Task: estimate the DFT-PBE result for MnP-type PdSi (Pnma).
Answer: average DOS within approximately ±0.2 eV of the Fermi level 0.288 states/eV per atom

Task: estimate the DFT (LDA) result for a cubic NaTh3(1 1 1) slab (Pm-3m) (14.3 Å slab) (remark: doubtful).
Answer: average DOS within approximately ±0.2 eV of the Fermi level 1.486 states/eV per atom

Q: What does DFT-PBE give for a L11 PtCu(11-20) slab (R-3m) (9.5 Å slab)?
A: The average DOS within approximately ±0.2 eV of the Fermi level is 0.568 states/eV per atom.

Q: What does DFT (LDA) give for the (100) surface of YNi2B2C (I4/mmm) (5.3 Å film)?
A: The average DOS within approximately ±0.2 eV of the Fermi level is 0.488 states/eV per atom.

Task: estimate the DFT-r2SCAN result for the (110) surface of SrHf5 (P2/m) (11.1 Å film).
Answer: average DOS within approximately ±0.2 eV of the Fermi level 1.197 states/eV per atom

Q: What does DFT-PBE give for a rhombohedral CuAl3(11-20) slab (R-3m) (5.7 Å slab)?
A: The average DOS within approximately ±0.2 eV of the Fermi level is 0.415 states/eV per atom.

Q: What does DFT (LDA) give for a WC-type NbN(11-20) slab (P-6m2) (4.4 Å slab)?
A: The average DOS within approximately ±0.2 eV of the Fermi level is 0.866 states/eV per atom.

Task: estimate the r2SCAN+D3(BJ) result for an isolated sheet of CdI2-type CoO2 (4-layer stack).
Answer: average DOS within approximately ±0.2 eV of the Fermi level 0.658 states/eV per atom, spin polarization near the Fermi level -96.96 % and maximum local spin moment 0.718 Bohr magnetons